HISS run on O vacancy decorated with 2 H atoms near the amorphous HfO2/amorphous InGaZn4O7 interface, 0.6 Å into the amorphous InGaZn4O7 from interface 1 (remark: one site in one model; a nearby site is lower; a lower state of another sort isn't counted; includes a wider rearrangement of the stack; a lower structure may be missing; not checked against measurements) finished: −ΔE for the capture of 2 free H atoms, with q = +2 before and after capture = 5.30 eV, total detachment energy of 2 H to free atoms, Fermi level at the conduction band edge of amorphous InGaZn4O7 = 5.30 eV